First-principles data

Ba<sub>3</sub>RhPt<sub>6</sub>B<sub>2</sub> in No. 166 by r²SCAN → lightness in the CIE L*a*b* color space 75, a* (CIELAB colour) 3, b* value 2, C* (CIELAB color) 4
ScZrZn2 in P4/mmm by r²SCAN → lightness in the CIE L*a*b* color space 78, a* (CIELAB colour) 0.00, b* value 2, C* (CIELAB color) 2
Mg2MnNbN4 in P2/m by r²SCAN → lightness in the CIE L*a*b* color space 62, a* (CIELAB colour) -2, b* value -7, C* (CIELAB color) 7
YHfZr<sub>2</sub>P<sub>4</sub> in No. 10 by r²SCAN → lightness in the CIE L*a*b* color space 65, a* (CIELAB colour) 2, b* value -3, C* (CIELAB color) 4
MnPdCuGa in No. 216 by r²SCAN → lightness in the CIE L*a*b* color space 77, a* (CIELAB colour) 8, b* value 22, C* (CIELAB color) 24
Mg<sub>3</sub>GeN in No. 221 by r²SCAN → lightness in the CIE L*a*b* color space 49, a* (CIELAB colour) 31, b* value -9, C* (CIELAB color) 32
Ca<sub>2</sub>MgRh<sub>5</sub>Si<sub>2</sub> in No. 127 by r²SCAN → lightness in the CIE L*a*b* color space 79, a* (CIELAB colour) -1, b* value 7, C* (CIELAB color) 7
Ra<sub>2</sub>Yb(BO<sub>3</sub>)<sub>2</sub> in No. 12 by r²SCAN → lightness in the CIE L*a*b* color space 37, a* (CIELAB colour) 1, b* value 5, C* (CIELAB color) 5
Pd<sub>3</sub>Sn<sub>2</sub>Sb in No. 63 by r²SCAN → lightness in the CIE L*a*b* color space 85, a* (CIELAB colour) -2, b* value 8, C* (CIELAB color) 8
Zr<sub>4</sub>Ni<sub>2</sub>H<sub>9</sub> in No. 2 by r²SCAN → lightness in the CIE L*a*b* color space 74, a* (CIELAB colour) 0.00, b* value 4, C* (CIELAB color) 4
Mg2Pd9Zn in P4/mmm by r²SCAN → lightness in the CIE L*a*b* color space 81, a* (CIELAB colour) 1, b* value -2, C* (CIELAB color) 3
RhTe in P63/mmc by r²SCAN → lightness in the CIE L*a*b* color space 82, a* (CIELAB colour) -3, b* value 14, C* (CIELAB color) 14